DFT results

Formula, Case, Functional, Remark, Result
Mo grain-boundary diffusion in the (11-23)[1-100] symmetric tilt GB of HCP Ru, -, DFT (r2SCAN), this method missed its lab check; may depend on the cell's width, "minimum activation energy over directions, referenced to bulk diffusion -2.57 eV; Q_gb,min − Q_bulk + E_seg -2.91 eV"
non-crystalline Ga-Zn oxide of metal composition Ga:Zn = 2:1, "O atom (bonded to 2 Ga and 1 Zn; 3.90 Å from the defect) at interstitial H (charge -1; as a hydroxyl; nearest metals Ga at 2.4 Å, Ga at 2.4 Å, Ga at 2.6 Å, Ga at 2.9 Å and Ga at 3.0 Å)", LAK on r²SCAN geometries, such values missed their lab check; a learned potential made the glass; metals trap two of the electrons; includes a lasting rearrangement of the glass, ¹⁷O QCC (C_Q) 5.45 MHz
"antipolar orthorhombic (Pbca) ZrO2 doped with 6.25 cat.% Mg, charge-compensated by oxygen vacancies on 3.12% of the O sites", "ε_xx = ε_yy = -2% referred to the polar phase's (001) plane, this phase's own lowest-energy orientation, one SQS realization, Zr30Mg2O62", r²SCAN+rVV10, -, "unit-cell volume per cation site 33.39 Å³; σ_∥ (mean in-plane stress, tensile positive) -1.5 GPa"
gas-phase reaction Hf(NH2)(OMe)3 → Hf(OMe)3 + NH2, -, a collision-limit estimate on r²SCAN-D4//PBE0-D3(BJ), not checked against measurements, "log10 k_∞ (s⁻¹), upper bound, 200 °C -26.6; log10 k_∞ (s⁻¹), upper bound, 300 °C -18.7; log10 k_∞ (s⁻¹), upper bound, 400 °C -13.3"